Rb2MgCl2I2 [I4/mmm], (100) surface, 7.6 Å film / HISS+SOC / calculated E$_{gap}$ 4.19 eV
Cu$_{2}$SnTe$_{3}$ [Imm2], (010) slab, 19.3 Å slab / PBEsol / calculated E$_{gap}$ 0.00 eV
Nb$_{5}$WC$_{3}$ [P3m1], Cr at the W position, 1/4 substitution / PBEsol / DOS near E$_{F}$ (about ±0.4 eV) 0.472 states/eV per atom
NiCuAl$_{2}$ [R3m], (11$\bar{2}$0) slab, 5.5 Å slab / PBEsol (remark: doubtful) / DOS near E$_{F}$ (about ±0.2 eV) 0.685 states/eV per atom
Sc$_{2}$RuIr [Fm$\bar{3}$m] / PBEsol / ΔH$_{f}$ -0.80 eV per atom
Ca$_{3}$Y [P4/nmm], neutral Ca vacancy (site 2 of 3), cell size N$_{atoms}$ = 32 / HSE06 / DOS near E$_{F}$ (about ±0.4 eV) 0.998 states/eV per atom
K2SrSnCl6 [R3], Na substituting for K (site 2 of 2), 1 in 6 / DD-RSH-CAM / calculated width of the largest electronic gap close to E$_{F}$ 6.069 eV / calculated HOMO-LUMO gap 6.069 eV
TiRu$_{2}$RhAl$_{2}$ [P4mm] / r2SCAN / calculated E$_{gap}$ 0.00 eV